Computed values

dissociative attachment process e + FeBr(CO)₂ → Br⁻ + Fe(CO)₂ in the gas phase by CCSD(T)//ωB97X-D3(BJ) (remark: not checked against measurements; a ground state's spin is unsure; spin-contaminated) -> thermodynamic threshold (T = 0 K) 0.18 eV
cleavage of SiH₂N(CH₃)₂* into N(CH₃)₂* and SiH₂* on δ-Ni₂Si(100) terminated by Ni (axis convention b < a < c) by rev-vdW-DF2 (remark: not checked against measurements) -> ΔrE for separately adsorbed species 0.54 eV
wurtzite AlN, substitutional hydrogen impurity at the nitrogen site (H_N), q = 0, H displaced into an interstitial–vacancy-like geometry, n_def = 1 × 10²⁰ cm⁻³ by PBEsol (partly with r2SCAN force constants) + T-matrix and Boltzmann transport (remark: the same calculation in r2SCAN missed its lab check) -> average phonon-defect relaxation rate 1/τ at 2 THz, mass mismatch only 0.029 ns⁻¹, average phonon-defect relaxation rate 1/τ at 3 THz, mass mismatch only 0.14 ns⁻¹, average phonon-defect relaxation rate 1/τ at 4 THz, mass mismatch only 0.40 ns⁻¹, average phonon-defect relaxation rate 1/τ at 6 THz, mass mismatch only 1.9 ns⁻¹, average phonon-defect relaxation rate 1/τ at 8 THz, mass mismatch only 8.1 ns⁻¹, average phonon-defect relaxation rate 1/τ at 12 THz, mass mismatch only 5.7 ns⁻¹
gaseous MoCl4(OH), name: tetrachloro(hydroxo)molybdenum by binary-encounter-Bethe (BEB) theory on Hartree-Fock orbitals with an ωB97M-V threshold (remark: not checked against measurements; its ionization threshold is unsure; Hartree-Fock's electronic state may differ from DFT's) -> peak total electron-impact ionisation cross-section 17.4 Å², peak position of the electron-impact ionization cross section 76 eV
H₂ on N(CH₃)₂-precovered Mo(110) (2.7 N(CH₃)₂/nm²), simulation cell of 1.12 nm² in the surface plane by RPBE//rev-vdW-DF2 (remark: the same calculation in rev-vdW-DF2 missed its lab check on clean surfaces; an adsorbed state may be short-lived) -> adsorption energy E_ads (negative = bound) -0.18 eV
bare amorphous InGaZnO4, surface Zn atom (bonded to 3 O, and to 2 F of the adsorbate; 3.1 Å below the adsorbate-free surface's top heavy atom) beside reacted F2 (split into F (on Ga and Zn) and F (on Zn)), coverage 0.86 per nm² by PBEsol ΔSCF on r2SCAN+rVV10 geometries (remark: its lab check passed, but had no case like this; one small patch, and a learned potential made the glass; other products may be lower) -> XPS chemical shift of Zn 2p3/2 from the substrate component 0.40 eV
tetragonal (P42/nmc) HfO2 with Sr on 6.25% of the cation sites and compensating vacancies on 3.12% of the O sites, with the dopants filling adjacent cation planes in turn, normal to the polar phase's b axis, stress-free, Hf30Sr2O62 cell by HSE06 (remark: not checked against measurements; the tetragonal cell is distorted, and is tetragonal only on average) -> calculated energy band gap (counting any defect levels) 5.64 eV
Br-loss channel forming OH⁻ in DEA to gaseous HOBr by CCSD(T)//ωB97X-D3(BJ) (remark: not checked against measurements) -> thermodynamic threshold (T = 0 K) 0.29 eV
decomposition of surface-bound Ni(CO) to Ni* and CO* on Al/Ni-terminated NiAl (110) by rev-vdW-DF2 -> transition-state Ni–C bond length for the bond being broken 2.75 Å, absolute value of the transition-state imaginary frequency, frozen slab 142 cm⁻¹, Q_ads^TS (Bader, net) -1.00 e, ZPE correction to the forward barrier -0.02 eV
the gas-phase reaction ZrCp2(OH)2 → ZrCp2(OH) + OH by a collision-limit estimate on CCSD(T)//PBE0-D3(BJ) (remark: not checked against measurements) -> upper-bound log10 k(p→∞) at 200 °C, with k in s⁻¹ -29.7, upper-bound log10 k(p→∞) at 300 °C, with k in s⁻¹ -21.3, upper-bound log10 k(p→∞) at 400 °C, with k in s⁻¹ -15.4
gaseous tetracarbonylnickel (Ni(CO)4), C atom (bonded to O and Ni; one of 4 alike), isolated-molecule calculation by r2SCAN ΔSCF on r2SCAN+rVV10 geometries (remark: its lab check passed, but lacked some of these elements) -> C 1s core ionization energy (vacuum-level reference, calibrated using one measured peak) 294.02 eV, shift in C 1s core ionisation energy relative to carbon attached to 4 H in CH₄ gas 3.18 eV, initial-state part of BE(C 1s) − BE(1s of C bonded to 4 H in CH₄ gas) 4.19 eV, final-state relaxation contribution to the C 1s chemical shift from carbon bonded to 4 hydrogen atoms in the free CH₄ molecule -1.01 eV
beta-Si₃N₄ (P6₃/m), substitutional bismuth impurity at the silicon site (Bi_Si) by HSE06 -> shortest Bi–N bond length, q = -3 2.21 Å, displacement of Bi from the lattice site in charge state -3 2.07 Å
two-atom system of uncharged Ge and Br in free space, energies in the center-of-mass system, collision at zero impact parameter, lowest state found by scalar-relativistic LDA (remark: not checked against measurements) -> minimum interatomic separation R_min in a collision at 1000 eV 0.601 Å, minimum interatomic separation R_min in a collision at 3000 eV 0.4182 Å
dissociative attachment of an electron to an isolated GeH₂(AsH₃) molecule to give atomic hydrogen and the rearranged anion GeH(AsH₃)⁻ by PBE0-D3(BJ)//ωB97X-D3(BJ) (remark: not checked against measurements) -> thermodynamic threshold (T = 0 K) 0.24 eV
Ge(OSiH₃)₂(SiH₃)-SiH₃(aq), initial state, bond at the dash not yet attacked by ωB97M-V/SMD//B3LYP-D4 -> bond order (Wiberg) of the Ge–Si linkage to the departing fragment 0.93, IAO partial charge of the central Ge 0.85 e, IAO atomic charge on the departing Si atom 0.42 e, HOMO energy -9.340 eV, LUMO energy (may be a diffuse state) 0.742 eV
*SiI₃N(C(CH₃)(NCH₃))(CH₃) dissociation to *Me-amd + *SiI₃ on the Si termination of IrSi(011) (unit cell with b < a < c), Me-amd: N,N'-dimethylacetamidinate by harmonic transition-state theory on rev-vdW-DF2 (remark: this method missed its lab check on barriers; the path may rise further; a lower path, on which other bonds change too, may exist; only an estimate, as no saddle converged; further bonds break past the saddle) -> log10 kb (s⁻¹ per site, unit coverages) at 300 °C -10.7, base-10 logarithm of the reactive sticking coefficient at 300 °C -0.4